DFT results

Q: What does r2SCAN ΔSCF on r2SCAN+rVV10 geometries give for a surface O atom (bonded to 2 Al, and to Zr of the adsorbate; accepting an H bond from O; level with the adsorbate-free surface's top heavy atom) beside the adsorbed product of the step O-H* + ZrCp(NMe2)3 → O-Zr(C5H5)(NMe2)2* + HNMe2 on hydroxylated (0001) surface of α-Al₂O₃ with a bridging OH density of 15.3 nm⁻² (coverage 0.73 × 10¹⁴ cm⁻²) (remark: its lab check passed, but had no case like this; the product may have lower forms)?
A: The O 1s binding energy (referenced to the vacuum level of the adsorbate-free surface, calibrated to one measured line) is 533.36 eV, the ΔBE(O 1s) vs. the substrate peak is -0.88 eV, the initial-state part of BE(O 1s) − BE(substrate O 1s) is -0.57 eV and the O 1s final-state shift vs. the substrate line is -0.31 eV.